We ran HSE06 + SOC on holes in CsLaCdTe3 (space group Cmcm) and found that its thermopower S with 1e+18 carriers/cm³ at 900 K is 651 uV/K, its thermopower S with 1e+19 carriers/cm³ at 900 K is 454 uV/K, its thermopower S with 1e+20 carriers/cm³ at 900 K is 262 uV/K and its thermopower S with 1e+21 carriers/cm³ at 900 K is 100 uV/K.